First-principles data

Al$_{2}$GaP$_{3}$ (aluminum gallium phosphide) [P3m1, trigonal]
functional: MS-B86bl
atomic volume: 20.8 Å³/atom

Ga2Al3P5 [R3m], at 2 GPa
functional: GGA-PBEsol
remark: without LO-TO splitting
highest phonon wavenumber at q = 0 (without LO–TO splitting): 473 cm^-1

NiAs-type NbS [P63/mmc], +1% uniaxial strain along [1-100]
functional: MACE-MPA-0 (machine-learned potential)
remark: without LO-TO splitting
highest phonon wavenumber at q = 0 (without LO–TO splitting): 381 cm^-1

CoBiTe (cobalt bismuth telluride) [Pmn2$_{1}$, orthorhombic]
functional: SevenNet-0 (machine-learned potential)
remark: doubtful: it relaxed to a cell whose proportions differ from the given one's by over 8%
Hill shear modulus: 20.51 GPa
Young's modulus E in the Hill approximation: 56.76 GPa
polycrystalline Poisson's ratio ν (Hill average): 0.383
aggregate compressional wave velocity V$_{P}$: 3.346 km s⁻¹
polycrystalline transverse sound velocity: 1.455 km s⁻¹
Debye temperature Θ$_{D}$ from the average sound velocity: 173.1 K

MnCaS$_{2}$O$_{8}$ [C2/m, monoclinic]
functional: GGA-PBEsol
formation enthalpy: -1.88 eV atom⁻¹

ordered Zn$_{0.25}$Cd$_{0.75}$S$_{0.25}$Se$_{0.5}$Te$_{0.25}$ [Amm2, orthorhombic]
functional: Stillinger-Weber (force field)
Hill shear modulus: 29.30 GPa
Young's modulus E in the Hill approximation: 75.18 GPa
Γ-point frequency of the computational cell's topmost phonon branch: 390.8 cm^-1
ΔH$_{mix}$ relative to Cd$_{4}$SSe$_{2}$Te (Amm2) and Zn$_{4}$SSe$_{2}$Te (Amm2): 42.35 meV atom⁻¹
polycrystalline Poisson's ratio ν (Hill average): 0.283
aggregate compressional wave velocity V$_{P}$: 4.178 km s⁻¹

Sn3PbSi2 [Imm2], +1.2% biaxial strain in the (100) plane
functional: PET-OMat-S (machine-learned potential)
energy difference ΔE with respect to the unstrained lattice: 2.131 meV atom⁻¹
mean biaxial stress (tension positive): 0.883 GPa

intermetallic Cr$_{3}$Co$_{6}$In$_{2}$Ga [Immm, orthorhombic]
functional: vdW-DF-cx
near-Fermi-level density of states (DOS, window half-width ≈ 0.4 eV): 1.155 states/eV per atom
spin polarisation of the electronic states near the Fermi level: 68.44 %
maximum atom-resolved spin moment: 1.887 μB

ordered In$_{0.5}$Ga$_{0.5}$Sb$_{0.25}$As$_{0.75}$ [Cm, monoclinic]
functional: GGA-PBEsol
polycrystalline transverse sound velocity: 2.338 km s⁻¹
Debye temperature Θ$_{D}$ from the average sound velocity: 259.1 K

ScGa2AlN4 [Cmmm]
functional: PET-MAD-S 1.6 (machine-learned potential)
remark: without LO-TO splitting
highest phonon wavenumber at q = 0 (without LO–TO splitting): 724 cm^-1

ordered Rb$_{2}$S$_{0.5}$Se$_{0.5}$ [P4/mmm, tetragonal]
functional: r²SCAN
remark: doubtful
hole effective mass (harmonic mean over directions): 2.898 m₀

ordered In$_{0.25}$Ga$_{0.25}$Al$_{0.5}$P [P-42m, tetragonal], +2.4% [001] uniaxial strain
functional: HSE
atomic volume: 21.8 Å³/atom

ordered CaCdSi$_{0.25}$Ge$_{0.75}$ [I4mm, tetragonal]
functional: r2SCAN+D3(BJ)-ATM
ΔH$_{mix}$ relative to CaCdGe (P4/nmm) and CaCdSi (P4/nmm): 0.075 meV atom⁻¹

K$_{6}$B$_{2}$As$_{3}$P [P1, triclinic]
functional: GGA-PBEsol
atomic volume: 29.7 Å³/atom

Co4Ni4AsP3 [I4mm]
functional: GGA-PBEsol
remark: without LO-TO splitting
highest phonon wavenumber at q = 0 (without LO–TO splitting): 475 cm^-1

wurtz-stannite CdAg$_{2}$SiS$_{4}$, strained +2.4% in shear between [010] and [100]
functional: r²SCAN
energy difference ΔE with respect to the unstrained lattice: 0.552 meV atom⁻¹
tangential stress: 0.331 GPa